DFT results

*CH$_3$CH$_2$CH$_2$CH$_2$ → *CH$_3$CH$_2$CHCH$_2$ + *H over Ru(10-11) was studied in rev-vdW-DF2 (remark: not checked against measurements), where its reaction energy (each species adsorbed separately) equals -0.49 eV.

MoO$_2$(CH$_3$)Cl* dissociation into MoO$_2$Cl* and CH$_3$* on Mo(321) was studied in optB88-vdW//rev-vdW-DF2 (remark: this method puts whole depositions too far uphill), where its reaction energy (each species adsorbed separately) equals -0.68 eV.